* amorphous mixed oxide of indium, gallium and zinc in the atomic proportions 1:2:1, O atom (neighbours Ga at 1.91 Å (which has 4 O), Ga at 1.95 Å (4 O), In at 2.23 Å (5 O), In at 2.30 Å (4 O); 2.88 Å from the defect) at an O vacancy (charge +1; the missing O was bonded to 3 In and 1 Ga; nearest metals In at 2.4 Å, In at 2.4 Å, In at 2.6 Å, Ga at 2.9 Å and Zn at 3.1 Å): DFT (r2SCAN) (remark: a learned potential made the glass; it may ionize in a larger cell; this form is never the stable one in HSE06) net s spin on the atom (in its PAW sphere) 0.014 electrons, net p spin on the atom (in its PAW sphere) 0.059 electrons
* MgO (Fm-3m), Li on Mg's site next to a vacancy of O, in its lowest form at each charge: hybrid DFT (HSE06) (remark: not checked against measurements) transition level above valence band (0/-1) 4.45 eV, pressure coefficient of the transition level's height above the valence band (0/-1) 10 meV/GPa, pressure coefficient of the transition level's depth below the conduction band (0/-1) 55 meV/GPa
* V_O defect in amorphous In-Ga-Zn oxide, In/Ga/Zn = 2/1/3, 162-atom sample no. 6: HSE06 (relaxed in HSE06) (remark: a learned potential made the glass; not checked against measurements) long-range migration barrier from the deepest site (charge +2) 1.30 eV
* amorphous indium gallium zinc oxide (In:Ga:Zn = 2:3:1 in atomic ratio) with interstitial oxygen, at a site where it rests at charge 0 as a peroxide ion, with O bonded to In at 2.10 Å, In at 2.13 Å, and O bonded to Ga at 1.91 Å, In at 2.33 Å, Fermi level at the conduction band minimum, against ½O2: DFT (r2SCAN) (remark: a learned potential made the glass; not checked against measurements, and a related check on crystals missed; a single hole may be bound too weakly; one site in one model; a lower form of another sort isn't counted) formation energy (charge -1) 0.18 eV
* bond scission step BHN(C(CH3)(NCH(CH3)2))(CH(CH3)2)(a) → BN(C(CH3)(NCH(CH3)2))(CH(CH3)2)(a) + H(a) on the Co(0001) facet: rev-vdW-DF2 B-H distance in the transition state (breaking bond) 1.94 Å, magnitude of the transition state's imaginary frequency (rigid slab) 632 cm-1, net Bader charge on the adsorbate in the transition state -0.52 e, zero-point correction to the forward barrier -0.11 eV
* W/Ta3SiN2/W sandwich with bcc (110) leads and ~10 Å of melt-quenched Ta3SiN2, the lowest in energy of 3 small samples, listed from the bottom up, close-packed rows parallel: RPBE (remark: the same calculation in r2SCAN missed its lab check; a learned potential made the glass) rigid work of separation (at the weakest rigid cut) 4.19 J/m², relaxed work of separation (at the weakest rigid cut) 3.02 J/m², rigid work of separation (between the lower W and the Ta3SiN2) 5.21 J/m², rigid work of separation (between the Ta3SiN2 and the upper W) 5.00 J/m²
* O3 on the methylcyclopentadienyl-modified Ir(111) slab (initial MeCp surface density 1.2 per nm²), 1.61 nm² cell: rev-vdW-DF2 (remark: an adsorbed state may be short-lived; it may split as it lands) net Bader charge on the adsorbate -0.92 e, work function change on adsorption 0.14 eV, highest harmonic wavenumber of the adsorbate 730 cm-1
* neutral Fe atom interacting with a neutral Hf atom in vacuum, lowest electronic state found, head-on collision, by centre-of-mass energy: scalar-relativistic LDA (remark: not checked against measurements) distance of closest approach (at 300 eV) 0.830 Å, distance of closest approach (at 1000 eV) 0.631 Å, distance of closest approach (at 3000 eV) 0.4579 Å